Simulation summary

Within r2SCAN+SOC, the (110) face of Ta5Ru intermetallic in #123 (11.3-Å-thick slab) is found to have a work function Φ of 4.65 eV.

Within r²SCAN, BaAuSn3 intermetallic in #107 is found to have a formation energy of -0.56 eV per atom.